Calculated properties

compound, symmetry, functional, formation enthalpy [eV/atom]
V2Ba2NaKO8, "P-3m1, #164", r2SCAN, -2.83
magnesium molybdenum oxide (Mg3MoO6), "R3, #146", r²SCAN+rVV10, -2.69
Ca2SmNi2 intermetallic, "C2/m, #12", r2SCAN, -0.16
CsSb4O6I, P6/mmm, r²SCAN+rVV10, -1.47
VNi intermetallic, "P4/mmm, #123", PBE, -0.19
yttrium aluminum silicide (YAl2Si2), "P-3m1, #164", r2SCAN, -0.41
Bi2O2S, "Pnnm, #58", r2SCAN, -1.04
ilmenite-type BiNaO3, -, r2SCAN, -1.28
HAsO2, "Cmm2, #35", r2SCAN, -1.15
Zn4SiTe6, "P-421m, #113", r²SCAN+rVV10, -0.40
defect chalcopyrite HgGa2S4, I-4, r²SCAN+rVV10, -0.68
scandium platinum germanide (ScPt3Ge), "P4mm, #99", r2SCAN, -0.89
CsRhPtPb2 intermetallic, "C2/m, #12", PBE, -0.16
lithium copper niobium sulfide (LiCuNb2S4), "R-3m, #166", r2SCAN, -1.20
magnesium niobium nitride (MgNbN2), "R-3m, #166", r2SCAN, -1.22
samarium cobalt carbide (SmCoC2), "Amm2, #38", r2SCAN, -0.34